Calculated properties

When ordered ZnSe0.75Te0.25 (space group P3m1, #156) is calculated with PBEsol+D3, the computed smallest valence-to-conduction band gap at the same k-point is 0.521 eV.

When AlScYN3 (space group P3m1, #156) (biaxial ε∥ = -2.4%, (10-10) plane) is calculated with HSE06, the computed smallest valence-to-conduction band gap at the same k-point is 2.463 eV.

We ran PBEsol on Cr2CaPAs (space group I4mm, #107) and found that its N(E) within ~0.2 eV of EF is 0.909 states/eV per atom, its spin polarization P close to the Fermi level is 29.59 % and its highest spin moment of any atom is 1.258 μB.

We ran PBE on HfWO5 (space group Cc) and found that its density is 8.245 g/cc, its mean NN distance is 1.867 Å, its unit cell dimension a is 13.13 Å, its b is 4.943 Å, its unit-cell parameter c is 5.686 Å and its angle β between the conventional lattice vectors a and c is 105.1 deg.

When TiSSe (space group P3m1, #156) is calculated with optB88-vdW, the formation energy is -1.41 eV/atom.

We ran PBE+D3(BJ) on ZrTe2 (space group P-3m1, #164) (biaxial ε∥ = +0.75%, (0001) plane) and found that its average volume per atom is 28.7 Å³ per atom.

When Cd2ZnBr6 (space group P-3m1) (on the lattice of Cd2ZnCl6) is calculated with HSE06@PBE, the computed smallest valence-to-conduction band gap at the same k-point is 4.033 eV.

We ran PET-MAD-S 1.6+D3(BJ) (machine-learned potential) on Zn5SSe4 (space group R3m) (-0.5% biaxial strain in the (0001) plane) and found that its average volume per atom is 21.5 Å³ per atom.

When Mo2W (space group P-3m1, #164) (biaxial ε∥ = +3.6%, (0001) plane) is calculated with PET-OMat-S (machine-learned potential), the average volume per atom is 16.6 Å³ per atom.

When a 2D slab of ZnSnSSe (uniaxially strained in-plane by -2%, normal to a shortest lattice vector) is calculated with HSE06 (remark: doubtful), the ionization potential (IP) is 5.11 eV.

When TiO2-B (uniaxial [010] strain of +2%, laterally clamped) is calculated with GFN1-xTB (tight binding) (remark: doubtful), the reciprocal of the direction-averaged inverse hole effective mass is 4.581 m_0. As measured, unstrained TiO2 (anatase, I41/amd) has a hole mass of 0.8 m_e (298 K).

When ordered AlP0.5As0.5 (space group R3m, #160) is calculated with GW (G0W0 from PBE), the computed smallest valence-to-conduction band gap at the same k-point is 2.987 eV.

When BiAlSr2O6 (space group Fm-3m, #225) is calculated with PBEsol, the formation energy is -2.35 eV/atom.

We ran PBE on RuCo (space group Cmme, #67) (keeping the CoFe lattice) and found that its magnetic moment per atom is 0.91 μ_B/atom.

When CoFe (space group Amm2) (-0.5% uniaxial strain along [001]) is calculated with PBE, the magnetic moment per atom is 2.18 μ_B/atom. In the lab, unstrained CoFe (Pm-3m) shows a saturation moment per atom of 2.42 μB (ordered alloy).

We ran PBE+D3(BJ) on SbVSe4 (space group P-6m2, #187) (remark: without LO-TO splitting) and found that its highest optical phonon frequency at Γ is 308 cm⁻¹.

We ran rSCAN on CdAu2Pt4Li (space group Pmmm, #47) and found that its N(E) within ~0.2 eV of EF is 0.409 states/eV per atom.

We ran PET-OMAD-S (machine-learned potential) on chalcopyrite ZnSiSb2 and found that its average volume per atom is 27.1 Å³ per atom.

We ran PBEsol on Ta6AsP5 (space group P-62m, #189) (+3% [0001] uniaxial strain) and found that its N(E) within ~0.4 eV of EF is 0.306 states/eV per atom, its strain energy is 12.07 meV atom⁻¹ and its uniaxial stress (tension positive) is 8.693 GPa.

When Mg3P2 (space group Pn-3m, #224) is calculated with optB86b-vdW (remark: doubtful: it includes the strain energy of another functional's geometry), the formation energy is -0.53 eV/atom. In the lab, Mg3P2 (Ia-3) shows a formation enthalpy of -464 kJ/mol, or -0.962 eV/atom (298 K).

When Mg2LaGe2 (space group P-3m1, #164) is calculated with PBE, the formation energy is -0.49 eV/atom.

When SnZrPb2O6 (space group P4/mmm, #123) is calculated with r2SCAN (remark: doubtful: it includes the strain energy of another functional's geometry), the formation energy is -2.15 eV/atom.

We ran PBE on SnZrS2Se2 (space group C2, #5) (-1.5% [010] uniaxial strain) and found that its average volume per atom is 33.2 Å³ per atom.

We ran PBEsol on Sn2Ag3Au3 (space group Pm, #6) and found that its average volume per atom is 18.6 Å³ per atom.